* Co3Ti/a-ZrO2 interface: DFT (r2SCAN) (remark: a learned potential made the glass) work function of the parted electrode 3.976 eV, unrelaxed work of separation 2.944 J/m²
* crystalline TiWC2/a-HfO2 interface: DFT (r2SCAN) (remark: a learned potential made the glass) work function of the parted electrode 3.736 eV, unrelaxed work of separation 1.543 J/m²
* V2Ga5 on 6H-SiC(000-1): r2SCAN with HSE06 band edges (remark: this method failed its lab check) electron barrier 1.66 eV, hole barrier 1.25 eV
* I4/mcm W5Si3(110) on P63/mmc Ti(10-10): r2SCAN+rVV10 work of separation 5.08 J/m², shortest distance across 2.51 Å, contact potential 0.84 eV
* Ba2ZnAs2(110) deposited on AgLaOS(102): r2SCAN+rVV10 work of separation 0.86 J/m², shortest distance across 2.56 Å, interface dipole -1.30 eV
* R-3m Sb(0001) on P63/mmc BaNiO3(10-10): r2SCAN+rVV10 (remark: this method failed a lab check: work of separation) work of separation 0.31 J/m²
* a-Y0.7Lu0.3O1.5 in contact with GaN: DFT (r2SCAN) (remark: a learned potential made the glass) insulator density 6.230 g/cm³, insulator's optical permittivity 3.750
* IrO2(110) deposited on Ba2SnO4(001): r2SCAN+rVV10 with HSE06 band edges (remark: this method failed a lab check: a barrier's change between two metals on one substrate) electron barrier 1.93 eV, hole barrier 2.49 eV
* BP(100)/Ba2ZnBi2(010) interface: r2SCAN+rVV10 with HSE06 band edges valence offset (film less substrate) -1.06 eV, conduction offset (film less substrate) 0.86 eV
* P-6m2 MoP(10-10) on P-421c Pd4Se(001): r2SCAN+rVV10 work of separation 3.78 J/m², shortest distance across 2.26 Å, contact potential 0.66 eV
* Ni3Sn4(001) deposited on Ga2AsP(001) [zincblende (100)]: r2SCAN+rVV10 shortest distance across 2.29 Å, interface dipole -0.13 eV
* MoP(10-10) deposited on Bi2Al4O9(100): r2SCAN+rVV10 shortest distance across 3.25 Å, interface dipole 0.66 eV
* R-3c AlF3(10-14) on F-43m GaP(110): r2SCAN+rVV10 work of separation 0.66 J/m², shortest distance across 2.06 Å, interface dipole 1.31 eV
* TaN(110)–1L arsenene interface: r2SCAN+rVV10 with HSE06 band edges (remark: the sheet didn't stay whole; this method failed a lab check: a barrier's change between two contacts, against spectra) electron barrier 1.158 eV, hole barrier 0.947 eV
* NiSi2(001) contact to Si(001) with arsenic substituted for silicon at the interface, 0.84×10¹⁴ atoms/cm²: DFT (r2SCAN) (remark: an idealized interface; this method failed its lab check) segregation energy (from the interior of Si) -0.28 eV, segregation energy (from the interior of NiSi2) -0.71 eV
* GaAs(100) deposited on SrBi2Ta2O9(100): r2SCAN+rVV10 shortest distance across 1.88 Å, interface dipole 0.31 eV